DFT results

TASK on r²SCAN geometries run on monoclinic β polymorph of Ga2O3 (C2/m) with O-site Cl doping (site fraction 2.78%, dopant density 1.6×10²¹/cm³), uncharged dopants in a regular array, each next to 3 gallium atoms (1 in tetrahedral positions), r2SCAN lattice as before doping, mirror-only site symmetry, SOC ignored (remark: the same calculation in HSE06 missed its lab check) finished: rise of the absorption edge (undoped host with as many electrons in rigid bands) = 1.293 eV, optical effective mass (undoped host with as many electrons in rigid bands) = 0.492 m_e, unscreened plasma energy (undoped host with as many electrons in rigid bands) = 2.11 eV
scalar-relativistic CCSD(T) run on free pair of neutral lithium and krypton atoms, lowest state found, E(AB) − E(A) − E(B) (remark: not checked against measurements) finished: interaction energy (1.4 Å apart) = 8.050 eV, interaction energy (1.5 Å apart) = 5.513 eV, interaction energy (1.6 Å apart) = 3.765 eV, interaction energy (1.8 Å apart) = 1.761 eV, interaction energy (2 Å apart) = 0.851 eV, interaction energy (2.2 Å apart) = 0.446 eV
optB88-vdW//rev-vdW-DF2 run on dissociation of adsorbed Al(CH3CH(CH2)CH3)(Cp) into adsorbed Al(CH3CH(CH2)CH3) and adsorbed Cp on the Al/Ni-terminated NiAl(110) surface (remark: this method puts whole depositions too far uphill) finished: reaction energy (each species adsorbed separately) = 0.07 eV
r²SCAN+rVV10 run on Mo(110), with half a layer of O in threefold hollows (2×1), tetrakis(dimethylamido)hafnium adsorbed, 1.12 nm² cell (remark: not checked against measurements; the adsorbed molecule has a nearly broken bond) finished: molecular adsorption energy (negative if bound) = -3.36 eV
RPBE run on D022 Al3Hf (space group I4/mmm, no. 139), Al3Ti-type structure (remark: not checked against measurements) finished: Fermi surface area summed over both spins = 19.7 Å⁻², mean Fermi velocity = 7.24 ×10⁵ m/s, density of states at the Fermi level = 0.317 states/(eV atom)
RPBE run on adsorbed GeH4 on clean Pnma NiSi(010), with b the shortest cell edge, intact molecule, surface coverage 0.89 nm^-2 (remark: partly dissociated, with a bond stretched by over 18%; the thin slab distorts; the surface is metastable, as it has a lower form; at best metastable, as a reacted form is lower in r2SCAN+rVV10) finished: shortest bond from adsorbate Ge to surface Ni = 2.40 Å
rev-vdW-DF2//r²SCAN+rVV10 run on Si(100)-(2×1), with one H on each dimer atom, etch step (*Ge)2(*GeH)SiF + HF(g) + H2O(g) → (*Ge)2SiF2 + *GeH2 + H2O(g) (HF breaking the Si-Ge dimer bond, with H2O as the proton's relay; Ge in place of three of the site's Si neighbours), 1.18 nm² cell (remark: r2SCAN+rVV10 missed its lab check on barriers; a higher saddle may lie on the way; a lower path may exist; the saddle covers only a later part of the step; the saddle covers only part of the step) finished: reverse barrier (from the adsorbed products) = 1.58 eV
PBEsol run on P at the Σ7 (21-30)[0001] symmetric tilt grain boundary in hcp Ru, one solute atom per 0.61 nm² (remark: only its sign in r2SCAN was checked against measurements; the host has moments that may be an artifact) finished: Rice-Wang change in the work of separation per solute atom (negative if embrittling) (solute left where the cleavage finds it) = -0.94 eV